Computed values

## C18H20Cu2I2N2O4S2 (P-1, #2)
r²SCAN+rVV10 results
elastic tensor component C11: 23.3 GPa
elastic tensor component C12: 8.4 GPa
elastic tensor component C13: 11.4 GPa
elastic tensor component C22: 53.1 GPa
elastic tensor component C23: 19.4 GPa
elastic tensor component C33: 32.4 GPa